First-principles data

compound	case	theory	remark	quadrupole coupling C_Q of ⁷¹Ga [MHz]	field-gradient asymmetry η
amorphous Ga-Zn oxide (Ga:Zn = 5:1)	Ga atom (bonded to 4 O; 3.01 Å from the defect) at an O vacancy holding one H (charge -1; as H on metal; the missing O was bonded to 2 Ga and 2 Zn; nearest metals Ga at 1.4 Å, Ga at 1.7 Å, Ga at 2.1 Å, Ga at 3.0 Å and Ga at 3.6 Å)	r2SCAN meta-GGA	such values missed their lab check; a learned potential made the glass; metals trap two of the electrons, and in HSE06 such forms are almost never as stable as charge +1	-11.7	0.62